First-principles data

formula & space group & case & method & remark & result \\
\hline
2H-MoSe$_{2}$ & P6$_{3}$/mmc, No. 194 & substitutional zirconium impurity at the molybdenum site ($\mathrm{Zr_{Mo}}$) & r²SCAN+rVV10 with HSE06 band edges & such peaks were too low in GaN & E$_{em}$ (radiative h⁺ capture, initial charge -2) 0.70 eV \\
hexagonal BN & - & substitutional chromium impurity at the boron site ($\mathrm{Cr_{B}}$) & r²SCAN+rVV10 with HSE06 band edges & such peaks were too low in GaN; this method missed its lab check on levels & free-to-bound emission peak (radiative electron capture, initial q = +1) 2.76 eV \\
polar orthorhombic ZrO$_{2}$ & - & nickel interstitial ($\mathrm{Ni_{i}}$) & r²SCAN with HSE06 band edges & a lower state may be missing; such peaks were too low in GaN & free-to-bound emission peak (radiative electron capture, initial q = +2) 1.33 eV \\
ferroelectric TaLiO$_{3}$ & - & ruthenium interstitial ($\mathrm{Ru_{i}}$) & r²SCAN with HSE06 band edges & a lower state may be missing; such peaks were too low in GaN & E$_{em}$ (radiative h⁺ capture, initial charge +2) 1.84 eV \\
Aurivillius-phase Ta$_{2}$Bi$_{2}$SrO$_{9}$ & Cmc2$_{1}$, No. 36 & substitutional niobium impurity at the bismuth site ($\mathrm{Nb_{Bi}}$) & r²SCAN with HSE06 band edges + a polaron self-interaction correction & such peaks were too low in GaN & E$_{em}$ (radiative h⁺ capture, initial charge +1) 2.43 eV \\
α-quartz GeO2 & P3121 & As on Ge's site & r²SCAN with HSE06 band edges & such peaks were too low in GaN; this method missed its lab check on levels & E$_{em}$ (radiative h⁺ capture, initial charge -1) 1.66 eV \\
diamond (C) & - & iron interstitial ($\mathrm{Fe_{i}}$) & r²SCAN with HSE06 band edges & a lower state may be missing; such peaks were too low in GaN & E$_{em}$ (radiative h⁺ capture, initial charge -1) 3.40 eV \\
YAG (Y3Al5O12) & Ia-3d & Na on Al's site, on the 16a site with 6 O neighbours at a mean 1.92 Å & r²SCAN with HSE06 band edges + a polaron self-interaction correction & a lower state may be missing; a charge may not be stable; such peaks were too low in GaN & free-to-bound emission peak (radiative electron capture, initial q = -1) 3.18 eV \\
diamond cubic Si & - & vanadium interstitial & r²SCAN with HSE06 band edges & a lower state may be missing; such peaks were too low in GaN & free-to-bound emission peak (radiative electron capture, initial q = +2) 0.68 eV \\
beta-Ga$_{2}$O$_{3}$ & C2/m, No. 12 & substitutional lithium impurity at the gallium site ($\mathrm{Li_{Ga}}$), 4i Wyckoff site, 4 O neighbours, mean distance 1.85 Å & r²SCAN with HSE06 band edges + a polaron self-interaction correction & a lower state may be missing; such peaks were too low in GaN & free-to-bound emission peak (radiative electron capture, initial q = -1) 0.83 eV \\
CuAu-I AlGaAs$_{2}$ & - & substitutional zirconium impurity at the gallium site ($\mathrm{Zr_{Ga}}$), chemically ordered alloy & r²SCAN with HSE06 band edges & such peaks were too low in GaN; this method missed its lab check on levels & E$_{em}$ (radiative h⁺ capture, initial charge 0) 1.12 eV \\
ScAl$_{7}$N$_{8}$ (scandium aluminum nitride) & Cm, No. 8 & substitutional sulfur impurity at the nitrogen site ($\mathrm{S_{N}}$), ordered-alloy cell, site 2a, Al coordination number 4, mean interatomic distance to these Al atoms 1.94 Å & r²SCAN with HSE06 band edges + a polaron self-interaction correction & such peaks were too low in GaN; this method missed its lab check on levels & E$_{em}$ (radiative h⁺ capture, initial charge 0) 4.18 eV \\
bixbyite Dy2O3 & - & Sn on Dy's site, on the 8a site with 6 O neighbours at a mean 2.28 Å & r²SCAN with HSE06 band edges & such peaks were too low in GaN; this method missed its lab check on levels & E$_{em}$ (radiative h⁺ capture, initial charge -1) 2.36 eV \\
B-Nb2O5 & C2/c & interstitial Si & r²SCAN with HSE06 band edges + a polaron self-interaction correction & a lower state may be missing; such peaks were too low in GaN & E$_{em}$ (radiative h⁺ capture, initial charge +3) 2.23 eV \\
rock-salt MgO & - & substitutional potassium impurity at the magnesium site ($\mathrm{K_{Mg}}$) & r²SCAN with HSE06 band edges + a polaron self-interaction correction & such peaks were too low in GaN; this method missed its lab check on levels & free-to-bound emission peak (radiative electron capture, initial q = 0) 4.01 eV \\
α-AlF$_{3}$ & - & nitrogen interstitial ($\mathrm{N_{i}}$) & r²SCAN with HSE06 band edges & a lower state may be missing; such peaks were too low in GaN & E$_{em}$ (radiative h⁺ capture, initial charge -1) 5.38 eV \\
hexagonal La2O3 & P-3m1 & Pd on La's site & r²SCAN with HSE06 band edges & such peaks were too low in GaN & E$_{em}$ (radiative h⁺ capture, initial charge -3) 2.06 eV \\
zinc-blende GaAs & F-43m & C on Ga's site & r²SCAN with HSE06 band edges & such peaks were too low in GaN; this method missed its lab check on levels & E$_{em}$ (radiative h⁺ capture, initial charge 0) 0.78 eV \\
HfZrO$_{4}$ (hafnium zirconium oxide) & P$\bar{1}$, No. 2 & arsenic interstitial ($\mathrm{As_{i}}$), chemically ordered alloy & r²SCAN with HSE06 band edges & a lower state may be missing; such peaks were too low in GaN & E$_{em}$ (radiative h⁺ capture, initial charge -3) 3.03 eV \\
beta-Si3N4 & P63/m & interstitial As & r²SCAN with HSE06 band edges & a lower state may be missing; such peaks were too low in GaN & free-to-bound emission peak (radiative electron capture, initial q = +1) 1.67 eV \\
cubic AlP & - & tantalum interstitial ($\mathrm{Ta_{i}}$) & r²SCAN with HSE06 band edges & a lower state may be missing; such peaks were too low in GaN & E$_{em}$ (radiative h⁺ capture, initial charge +1) 1.13 eV \\
YAl$_{3}$N$_{4}$ (yttrium aluminum nitride) & Cm, No. 8 & substitutional magnesium impurity at the yttrium site ($\mathrm{Mg_{Y}}$), chemically ordered alloy & r²SCAN with HSE06 band edges & such peaks were too low in GaN; this method missed its lab check on levels & free-to-bound emission peak (radiative electron capture, initial q = 0) 1.86 eV \\
zinc-blende SiC & - & cobalt interstitial ($\mathrm{Co_{i}}$) & r²SCAN with HSE06 band edges & a lower state may be missing; such peaks were too low in GaN & E$_{em}$ (radiative h⁺ capture, initial charge 0) 1.06 eV \\
rutile MgF$_{2}$ & P4$_{2}$/mnm, No. 136 & carbon interstitial ($\mathrm{C_{i}}$) & r²SCAN with HSE06 band edges & a lower state may be missing; such peaks were too low in GaN & E$_{em}$ (radiative h⁺ capture, initial charge -1) 5.24 eV \\
cuprite (Cu$_{2}$O) & - & chromium interstitial ($\mathrm{Cr_{i}}$) & r²SCAN with HSE06 band edges & a lower state may be missing; the guest may have taken a host atom's site; such peaks were too low in GaN & E$_{em}$ (radiative h⁺ capture, initial charge 0) 1.08 eV \\
zinc-blende AlSb & - & substitutional chlorine impurity at the antimony site ($\mathrm{Cl_{Sb}}$) & r²SCAN+rVV10 with HSE06 band edges & such peaks were too low in GaN & E$_{em}$ (radiative h⁺ capture, initial charge +1) 0.65 eV \\
ZnInGaO$_{4}$ (zinc indium gallium oxide) & R3m, No. 160 & substitutional silver impurity at the indium site ($\mathrm{Ag_{In}}$) & r²SCAN with HSE06 band edges & such peaks were too low in GaN & free-to-bound emission peak (radiative electron capture, initial q = +1) 1.13 eV \\
rhombohedral LaAlO3 & R-3c & interstitial Pt & r²SCAN with HSE06 band edges & a lower state may be missing; such peaks were too low in GaN & E$_{em}$ (radiative h⁺ capture, initial charge 0) 1.19 eV \\
2H-WSe2 & P63/mmc & C on Se's site & r²SCAN+rVV10 with HSE06 band edges & such peaks were too low in GaN & E$_{em}$ (radiative h⁺ capture, initial charge -1) 0.76 eV \\
monoclinic HfO2 & P21/c & Pb on Hf's site & r²SCAN with HSE06 band edges & such peaks were too low in GaN & E$_{em}$ (radiative h⁺ capture, initial charge -2) 2.17 eV \\
B$_{4}$C & Cm, No. 8 & nitrogen interstitial ($\mathrm{N_{i}}$) & r²SCAN with HSE06 band edges & a lower state may be missing; such peaks were too low in GaN & free-to-bound emission peak (radiative electron capture, initial q = 0) 2.28 eV \\
cubic Y2O3 & Ia-3 & W on Y's site, on the 8a site with 6 O neighbours at a mean 2.28 Å & r²SCAN with HSE06 band edges & such peaks were too low in GaN & free-to-bound emission peak (radiative electron capture, initial q = +3) 1.88 eV \\